DFT results

Task: estimate the PBEsol result for tetragonal Ir₅NbTa₄ (110) (P4/mmm) (8.1 Å film) (remark: doubtful).
Answer: density of states within about 0.2 eV of the Fermi energy 0.919 states/eV per atom

Task: estimate the r2SCAN result for the (001) surface of CrPd5Au6 (Immm) (11.9 Å film) (remark: not the ground state).
Answer: density of states within about 0.2 eV of the Fermi energy 0.626 states/eV per atom, spin polarization near EF 25.14 % and maximum local spin moment 3.727 Bohr magnetons

Task: estimate the HSE06 result for rhombohedral AsNTi₂ (112̄0) (R3m) (6.3 Å film).
Answer: density of states within about 0.2 eV of the Fermi energy 0.356 states/eV per atom

Q: What does r2SCAN give for the (110) surface of Nb4Ru5Zn (P4/mmm) (6.7 Å film)?
A: The density of states within about 0.2 eV of the Fermi energy is 0.675 states/eV per atom.

Task: estimate the r2SCAN result for tetragonal Au₄NiY₅ (110) (P4/mmm) (7.5 Å film).
Answer: density of states within about 0.2 eV of the Fermi energy 0.815 states/eV per atom

Q: What does HSE06 give for the (10-10) surface of Pd5Ni (R32) (6.7 Å film)?
A: The density of states within about 0.2 eV of the Fermi energy is 0.328 states/eV per atom and the maximum local spin moment is 1.574 Bohr magnetons.

Task: estimate the r2SCAN+SOC result for trigonal La₂PdPt₃Sn₂ (112̄0) (P3m1) (11.5 Å film).
Answer: density of states within about 0.2 eV of the Fermi energy 0.632 states/eV per atom

Task: estimate the r2SCAN result for trigonal Ag₇Cu₂ (P3̄m1).
Answer: density of states within about 0.2 eV of the Fermi energy 0.265 states/eV per atom

Q: What does r2SCAN give for the (110) surface of Ti3Co2 (P4/mmm) (8.3 Å film) (remark: doubtful: two programs disagree under PBEsol)?
A: The density of states within about 0.2 eV of the Fermi energy is 0.703 states/eV per atom and the maximum local spin moment is 1.342 Bohr magnetons.

Q: What does PBEsol give for the (10-10) surface of MoPd2Au2 (P-3m1) (9.7 Å film)?
A: The density of states within about 0.2 eV of the Fermi energy is 0.765 states/eV per atom.

Task: estimate the SOGGA result for tetragonal AuCuGa₂La (110) (P4/nmm) (4.3 Å film).
Answer: density of states within about 0.2 eV of the Fermi energy 0.797 states/eV per atom

Q: What does HSE12s give for rhombohedral NSnTi₂ (112̄0) (R3m) (4.6 Å film)?
A: The density of states within about 0.2 eV of the Fermi energy is 0.495 states/eV per atom.